Calculated properties

| compound | symmetry | system | method | remark | refractive index | birefringence | experiment |
|---|---|---|---|---|---|---|---|
| hübnerite (MnWO4) | - | - | revPBE+D3 | D3 may have made this false; of the electrons alone, at long wavelengths | 2.83 | 0.404 | refractive index 2.22 (huebnerite, at 589 nm), size of the birefringence 0.13 (hübnerite, single crystal, at 589 nm) |
| Na3AlF6 | P21/c | - | r²SCAN | of the electrons alone, at long wavelengths | 1.35 | 0.00157 | refractive index 1.35 (at 5000 nm), size of the birefringence 0.001 (cryolite, single crystal, at 589 nm) |
| CoTiO3 | R-3 | - | HSE06 | of the electrons alone, at long wavelengths | 2.26 | 0.171 | - |
| BiMn2O5 | Pbam | at the r²SCAN equilibrium geometry | HSE06 | on the structure from r²SCAN, of the electrons alone, at long wavelengths | 2.52 | 0.261 | - |
| kotoite-type Ni3(BO3)2 | - | - | revPBE | of the electrons alone, at long wavelengths | 2.47 | 0.126 | - |
| YInO3 | P63cm | - | PBE+D3 | of the electrons alone, at long wavelengths | 2.11 | 0.0441 | - |
| ZnSnSb2 | I-42d | on the r2SCAN+rVV10 structure | r²SCAN+rVV10 with independent particles and HSE06's gap | at long wavelengths | 3.93 | 0.0486 | - |
| Bi2O2Se | I4/mmm | - | revPBE+D3 | of the electrons alone, at long wavelengths | 3.53 | 0.498 | - |